We ran r2SCAN+rVV10 on Sc2RhAu in P4/mmm and found that its mean density of states in a window of roughly ±0.2 eV centred on E_F is 0.626 states/eV per atom and its avg. Fermi velocity v_F is 5.201 10⁵ m/s.

When Rb3CuI2 in Immm ((001) plane strained biaxially by +1.5%, remaining dimensions unchanged) is calculated with r2SCAN+D3(BJ)-ATM, the strain energy per atom is 1.551 meV/atom and the average in-plane stress (σ_xx + σ_yy)/2 (tensile > 0) is 0.338 GPa.

We ran PET-MAD-S 1.6 (machine-learned potential) on Li2SiS3 in Imm2 and found that its volume is 19.3 Å³/atom.

We ran r²SCAN on ordered Zn0.5Hg0.5S in P3m1 and found that its E_f is -0.57 eV atom⁻¹.

We ran HSE06 on ordered In0.4Al0.6As in I-4m2 (1 GPa) and found that its lowest zone-centre optic mode frequency (negative when imaginary) is 50.85 cm-1.

When Sc2RuPd in Fm-3m is calculated with GGA-PBEsol, the intrinsic resistivity at 300 K is 5.0 uOhm cm.

When PdCd in Pmma is calculated with HSE06, the mean density of states in a window of roughly ±0.4 eV centred on E_F is 0.259 states/eV per atom.

When Ca4N2HCl in R-3m is calculated with GGA-PBEsol, the volume is 17.0 Å³/atom.

When YRuZn in P-6m2 is calculated with r²SCAN, the density ρ is 7.391 g/cm3, the average nearest-neighbour interatomic distance is 2.681 Å, the lattice parameter a is 4.315 Å, the c lattice constant is 3.557 Å and the average Zn-site bond length (3 nearest neighbors) is 2.491 Å.

We ran PET-MAD-S 1.6 (machine-learned potential) on NaLi3Be2S4 in Cm and found that its volume is 15.7 Å³/atom.

When Hf2V3Rh in R-3m is calculated with r²SCAN, the density ρ is 10.53 g/cm3, the average nearest-neighbour interatomic distance is 2.717 Å, the lattice parameter a is 5.132 Å, the c lattice constant is 12.71 Å and the average V-site bond length (12 nearest neighbors) is 2.798 Å.

When HgZn3Se2Te2 in R3m is calculated with r2SCAN+rVV10 (remark: doubtful: the gap is so narrow that the bands may be crossed or inverted), the calculated band gap is 0.03 eV.

We ran GGA-PBEsol on Mg2La2Cu2Si3Ge in C2 (using the Mg2La2Ag2Si3Ge cell parameters) (remark: without LO-TO splitting) and found that its ω_max(Γ) is 358 cm-1.

We ran GGA-PBEsol on Cs3Rb2LiSb2 in R-3m and found that its electron effective mass m* is 0.16 m_e.

We ran LDA on O1-NiO2 in P-3m1 (under +3.6% shear between [1-100] and [0001]) (remark: doubtful: it relaxed to a cell whose proportions differ from the given one's by over 8%) and found that its lowest zone-centre optic mode frequency (negative when imaginary) is 511.4 cm-1.

When TiPt2 in I4/mmm is calculated with HSE06 (remark: doubtful: it includes the strain energy of another functional's geometry), the E_f is -1.00 eV atom⁻¹.